First-principles data

clean GaN(10-10) surface, C atom (bonded to O and 2 C, and to N of the surface) of intact adsorbed hexafluoroacetylacetone (enol), coverage 1.01 × 10¹⁴ cm⁻² by HSE06 ΔSCF on r2SCAN+rVV10 geometries (remark: not checked against measurements; at best metastable, as a reacted form is lower) -> ΔEB(C 1s) vs. C bonded to O and 2 C in Hhfac(g) (heavy-neighbor distances 1.23, 1.43 and 1.54 Å) -1.77 eV
amorphous In-Ga mixed oxide with a molar In-to-Ga ratio of 2:1, In atom (bonded to 6 O at 2.08 to 2.56 Å), sample 3, generated by quenching, no defect introduced by r2SCAN (remark: such values missed their lab check, which had only other elements; a learned potential made the glass) -> ¹¹⁵In quadrupole coupling C_Q (eQV_zz/h) -182 MHz, quadrupolar asymmetry 0.58
hexagonal La2O3 (P-3m1), Co on La's site, net spin 4 μB at charge 0 and 3 μB at charge -1 by DD-r2SCAN (remark: the host also self-traps holes; from an extrapolated curve; such barriers missed their lab check, and real ones can be far lower) -> Eb,p (classical, CC diagram, q = -1 before capture) 0.28 eV
wurtzite Al0.67Sc0.33N(0001) capacitor with short-circuited Pt(111) electrodes, 8 cation planes thick, ordered alloy with zigzag chains of the rarer cation, fcc Pt strained to fit the film, abrupt single-domain model, with 1 N removed and 1 O added for each outermost cation at its top interface, polarized away from the top interface by PBEsol on r2SCAN+rVV10 geometries (remark: not checked against measurements; includes any change in the interface's reconstruction) -> uncorrected N-exchange energy of the interface with respect to the stoichiometric interface, N2 and O2 at 0 K -2.99 eV per N replaced
hydrogen interstitial (H_i) in a-In-Sn-Zn-O with In:Sn:Zn = 3:1:2 by r2SCAN (remark: a learned potential made the glass; not checked against measurements; the RPA puts such levels lower in energy) -> sample-to-sample standard deviation of the transition level ε(+1/-1) between the lowest-energy sites of the respective charge states, with only the hydride counted at q = -1 0.09 eV
the reaction AlH(CH3)2* → Al(CH3)2* + H* on Al-terminated Al3Ta(110) precovered with 17.9 Ta per nm², 1.4 nm² cell by rev-vdW-DF2 (remark: this method missed its lab check on clean surfaces' barriers; it may split as it lands) -> activation energy (Ea) relative to the adsorbed reactant state 0.23 eV
MgCp2 adsorbed on bare InP(110), molecular adsorbate, areal density 0.68 nm⁻² by r2SCAN+rVV10 (remark: partly dissociated, with a bond stretched by over 18%) -> net Bader charge of the adsorbate 0.19 e, vacuum level shift upon adsorption -0.26 eV
4H-silicon carbide, S–B defect pair (SC–BSi), 4H polytype, charge 0, spin 1/2, on the hexagonal site of C and the hexagonal site of Si, about Cs symmetry, nucleus: Si with 3 C at 1.83 to 1.84 Å and 1 S at 2.23 Å, with the most spin by r2SCAN on HSE06 geometries (remark: the cell is far too small for this state; sensitive to the k-mesh; the isotropic part lacks core polarization) -> isotropic ²⁹Si hyperfine parameter A_iso -31.8 MHz, anisotropic ²⁹Si hyperfine constant b (A∥ = a + 2b) -16.2 MHz
Ru(EtCp)2 adsorbed on bare β-Ga2O3(010), coverage 0.73 per nm², intact by HSE06-D3//r2SCAN+rVV10 (remark: not checked against measurements; the surface is metastable, as it has a lower form) -> adsorption energy (negative if bound) -1.63 eV
polar orthorhombic Hf0.5Zr0.5O2 (space group Pca2_1) with 6.25% of the cations replaced by Al and 3.12% by W, fully relaxed, one Zr15Hf14Al2WO64 SQS, uniform switching through the tetragonal P4_2/nmc structure by LDA (remark: not checked against measurements; the tetragonal structure is distorted) -> ferroelectric switching energy barrier 36.4 meV per formula unit, energy difference between the reversed and initial states at fixed dopant positions 10.6 meV per formula unit, Ps along c (ΔP/2) 52.0 μC cm⁻²
a-HfO2 on monolayer WSe2, O dangling bond (backed by one Hf) (charge -1; 1.0 Å into the amorphous HfO2 from the interface; nearest its centre are O at 0.0 Å, Hf at 1.8 Å and O at 3.0 Å) in a stack by PBEsol on HSE06+D3(BJ) geometries (remark: atoms' shifts narrowly missed their lab check; one small model of the interface) -> defect-induced initial-state Se 3d core-level shift for one atom 3.2 Å from the defect center -0.15 eV, initial-state ΔBE(O 1s) due to the defect (single atom, lower ΔBE of 2 site types 3.4 Å from defect center) -0.32 eV, change in O 1s binding energy on introducing the defect (initial-state model, single atom, higher in value of 2 kinds of site 3.4 Å from the defect centre) -0.21 eV, defect-induced initial-state Se 3d core-level shift for one atom 3.4 Å from the defect center -0.15 eV, defect-induced initial-state Hf 4f core-level shift for one atom 3.7 Å from the defect center -0.12 eV, defect-induced initial-state O 1s core-level shift for one atom 3.8 Å from the defect center -0.15 eV
gaseous SO2Cl, name: chlorodioxosulfur by binary-encounter-Bethe (BEB) theory on G0W0 levels//ωB97X-D3(BJ) (remark: not checked against measurements) -> electron-impact total ionization cross section (TICS) at 12 eV 0.0312 Å², electron-impact total ionization cross section (TICS) at 15 eV 0.592 Å², electron-impact total ionization cross section (TICS) at 20 eV 2.28 Å², electron-impact total ionization cross section (TICS) at 30 eV 5.10 Å², electron-impact total ionization cross section (TICS) at 50 eV 7.79 Å², electron-impact total ionization cross section (TICS) at 70 eV 8.60 Å²
p(2×2) asymmetric-dimer phase of clean Si0.5Ge0.5(100), surface Si atom (bonded to H, 2 Si and Ge; 0.7 Å below the adsorbate-free surface's top heavy atom) beside intact adsorbed SiHMe3, coverage 0.82 × 10¹⁴ cm⁻² by r2SCAN+rVV10 (remark: one random arrangement of the alloy) -> Si–H bond length 1.69 Å, bonded Si–Si distance 2.35 Å, Si–Ge bond length 2.51 Å
a-In–Ga–Zn–O with cation ratio In:Ga:Zn = 1:4:1, 102 O atoms, sample 6, generated by quenching, no defect introduced by r2SCAN (remark: not checked against measurements; a learned potential made the glass) -> average initial-state O 1s XPS chemical shift from the overall mean binding energy for the 10 atoms coordinated to 1 In, 1 Ga and 1 Zn -0.43 eV
conversion of adsorbed Rh(acac)3 into adsorbed Rh(CH3C(O)CHC(CH2)O)(acac)2 plus adsorbed H on Rh(211) covered beforehand with 11.2 B per nm², 1.78 nm² cell, acac: acetylacetonate by rev-vdW-DF2 (remark: this method missed its lab check on clean surfaces' barriers; the surface itself rearranges) -> activation energy (Ea) relative to the adsorbed reactant state 0.80 eV
rutile germanium dioxide (P42/mnm, No. 136), interstitial S atom (S_i), most stable configuration on the diffusion path by HSE06 (remark: a rival form or path lies close; not checked against measurements) -> relaxation volume at charge +2, Fermi level at the top of the valence band 20.2 Å³, charge-state +2 relaxation volume, Fermi level pinned to the conduction band edge 37.1 Å³